Computed values

r2SCAN+rVV10 run on SrLaAgTe3 (C2/m) finished: avg. Bader charge (Ag) = 0.12 e, avg. Bader charge (Sr) = 1.50 e, avg. Bader charge (La) = 1.73 e, avg. Bader charge (Te) = -1.11 e